r²SCAN gives Sn-doped Σ7 (321)[-111] symmetric tilt grain boundary in bcc Mo (1 solute atom per 0.93 nm²) (remark: not checked against measurements) a free-surface segregation energy from a substitutional site in bulk Mo (negative if bound) (solute at its most stable site on either fracture surface) of -2.76 eV. r²SCAN predicts that Ti at the coincidence interface of Mo(110) with Ti-terminated TiN(111) (one impurity atom per 0.98 nm², near-coincidence match of 14:13 surface cells, in-plane rotation 0.8°, misfit accommodated by straining TiN 0.2% and -2.7%) (remark: not checked against measurements; an idealized interface, with no sites tried inside the TiN) has a free-surface segregation energy from a substitutional site in bulk Mo (negative if bound) (solute on the Mo fracture surface) of -0.11 eV.